Compound	Space group	System	Theory	Remark	Result
TaVCrC2(11-20) slab	R3m	slab thickness = 5.9 Å	HISS	-	N(E) within ~0.2 eV of EF 0.157 states/eV per atom; DOS spin polarization near EF -41.35 %; largest on-site spin moment 2.471 μB
ordered Hf0.5Ti0.5NbO4(010) slab	Imm2	slab thickness = 10.1 Å	r2SCAN	-	N(E) within ~0.2 eV of EF 0.351 states/eV per atom
Pd5Zn	P-62m	(10-10) surface, 12.3 Å film	MS-B86bl	-	N(E) within ~0.2 eV of EF 1.622 states/eV per atom
Hf2TiSe4Te2	C2/m	sheet, 1 layer	rev-vdW-DF2	-	N(E) within ~0.2 eV of EF 0.273 states/eV per atom
Au5Al	-	(10-10) film, about 13 Å thick ({11-20} on the underlying hexagonal axes), with Ag for the outermost Au	PBEsol	-	N(E) within ~0.2 eV of EF 0.367 states/eV per atom
Sc3Ga4Ge2	P-62m	-	LDA	-	N(E) within ~0.2 eV of EF 0.434 states/eV per atom
Y2Pd2Cu3	C2/m	-	PBEsol	-	N(E) within ~0.2 eV of EF 0.485 states/eV per atom
Nb3W4Mo4	-	thin (100)-oriented layer, ca. 14 Å thick, in the ordered crystal's own setting, outermost W sites occupied by Ta	LDA	-	N(E) within ~0.2 eV of EF 0.756 states/eV per atom
RhNi3Si2(010) slab	Pmc21	slab thickness = 13.8 Å	PBEsol	-	N(E) within ~0.2 eV of EF 0.321 states/eV per atom
HfPdSb(010) slab	Pnma	slab thickness = 8.7 Å	PBEsol	-	N(E) within ~0.2 eV of EF 0.651 states/eV per atom
La2RhSn4(010) slab	Amm2	slab thickness = 9.2 Å	HSE06	-	N(E) within ~0.2 eV of EF 0.413 states/eV per atom
MgNi5(010) slab	Cmmm	slab thickness = 10.7 Å	r2SCAN+rVV10	-	N(E) within ~0.2 eV of EF 0.958 states/eV per atom; DOS spin polarization near EF -70.39 %; largest on-site spin moment 0.796 μB
SrMgAl4(10-10) slab	P6/mmm	slab thickness = 8.0 Å	HSEsol	doubtful	N(E) within ~0.2 eV of EF 0.416 states/eV per atom
Cu2Ni3Sn2(010) slab	Cm	slab thickness = 9.7 Å	r2SCAN	-	N(E) within ~0.2 eV of EF 0.650 states/eV per atom
HfPd3	-	(0001) film, about 12 Å thick	PBEsol	-	N(E) within ~0.2 eV of EF 0.249 states/eV per atom
ordered W0.75Mo0.25	I4/mmm	-	PBEsol	-	N(E) within ~0.2 eV of EF 0.501 states/eV per atom
HfTiMoCu(110) slab	P4mm	slab thickness = 6.9 Å	HSE06	-	N(E) within ~0.2 eV of EF 0.728 states/eV per atom
Rh8Ni(001) slab	I4/mmm	slab thickness = 3.8 Å	r2SCAN+SOC	-	N(E) within ~0.2 eV of EF 2.138 states/eV per atom
Y2ZnIn(110) slab	Fm-3m	slab thickness = 5.1 Å	HSE06	-	N(E) within ~0.2 eV of EF 0.723 states/eV per atom
MgCeCu2	P63/mmc	-	N12	-	N(E) within ~0.2 eV of EF 2.661 states/eV per atom
Ca2Pd6Ge3(10-10) slab	P-62m	slab thickness = 18.9 Å	r2SCAN+SOC	-	N(E) within ~0.2 eV of EF 0.437 states/eV per atom
WIr2Al8	Immm	(001) surface, 5.5 Å film	r2SCAN+SOC	-	N(E) within ~0.2 eV of EF 0.524 states/eV per atom
Hf3Pt2PdZnIn2	-	thin (010)-oriented layer, t_film ≈ 13 Å, surface ∥ parent {10-10}_hex	MS-B86bl	-	N(E) within ~0.2 eV of EF 0.666 states/eV per atom
Pd2GeSi	P21	-	BLYP	-	N(E) within ~0.2 eV of EF 0.286 states/eV per atom
CaLa2Pd2	P4/mbm	(101) surface, 12.7 Å film	r2SCAN	-	N(E) within ~0.2 eV of EF 0.881 states/eV per atom
YZrP2(10-10) slab	R-3m	slab thickness = 7.7 Å	PBEsol	-	N(E) within ~0.2 eV of EF 0.676 states/eV per atom
Y4InSe3(100) slab	I4/mmm	slab thickness = 11.6 Å	r2SCAN+rVV10	doubtful	N(E) within ~0.2 eV of EF 0.309 states/eV per atom
Co3Cu4	Imm2	(010) surface, 8.9 Å film	BLYP	-	N(E) within ~0.2 eV of EF 0.971 states/eV per atom; DOS spin polarization near EF -67.08 %; largest on-site spin moment 1.767 μB
WRhPt	I4mm	(110) surface, 7.8 Å film	LDA	-	N(E) within ~0.2 eV of EF 0.996 states/eV per atom
MgLaZn	P-62m	(10-10) surface, 6.4 Å film	r2SCAN	doubtful	N(E) within ~0.2 eV of EF 0.996 states/eV per atom
NbPd2Al3(101) slab	P4/mmm	slab thickness = 11.3 Å	HSE06	doubtful	N(E) within ~0.2 eV of EF 0.348 states/eV per atom
Pd3AuBi6Sb2	R-3	(0001) surface, 11.9 Å film	r2SCAN	-	N(E) within ~0.2 eV of EF 0.548 states/eV per atom